Formula	Space group	Functional	Remark	Result
Cu2AlGaTe4	I-4	HSE06	without LO-TO splitting	top optical phonon 309 cm-1
Ti3Ni3GeSi2	P-62m	HSE06	-	density of states within about 0.2 eV of the Fermi level 0.369 states/eV per atom
Mo2SnS6	P-3m1	rVV10	-	energy of formation -0.55 eV/atom
Ti3S	R-3c	MACE-MPA-0 (machine-learned potential)	-	shear modulus (Hill average) 31.51 GPa; Young's modulus (Hill average) 86.77 GPa; elastic constant C11 176.3 GPa; elastic constant C12 101.5 GPa; elastic constant C13 86.97 GPa; elastic constant C33 157.7 GPa
TiCoRuCu	F-43m	MACE-MPA-0 (machine-learned potential)	-	lowest optical phonon at the zone centre (negative if imaginary) 172.1 cm⁻¹
AlPOSe3	P1	PBEsol	-	bulk modulus 23 GPa
SnSi3O8	Immm	DD-RSH-CAM+SOC	-	calculated smallest direct gap 7.664 eV
SrPbZn2O2S2	P3m1	LDA	doubtful: it includes the strain energy of another functional's geometry	energy of formation -1.56 eV/atom